Calculated properties

[r²SCAN+U+rVV10] MnLi₂Br₆ in R-3, no. 148: site moments (Mn) = 3.57 μB, site moments (Br) = -0.10 μB
[r²SCAN+rVV10] PaKCl₆ in C2/m, no. 12: energy above hull = 0.0 meV/atom, cohesive energy = 4.20 eV/atom, density = 3.24 g/cm³, formation energy with spin-orbit coupling = -2.250 eV/atom